Calculated properties

1. rock-salt ZrN: rev-vdW-DF2 density of states within about 0.4 eV of the Fermi level 0.328 states/eV per atom
2. strontium silver platinum silicide (SrAgPtSi2) (I-4m2): hybrid DFT (HSE06) elastic constant C33 169.9 GPa, elastic constant C44 59.01 GPa, Poisson's ratio (Hill average) 0.292, longitudinal speed of sound in a polycrystal 4.628 km/s, transverse speed of sound in a polycrystal 2.506 km/s, elastic Debye temperature 311.7 K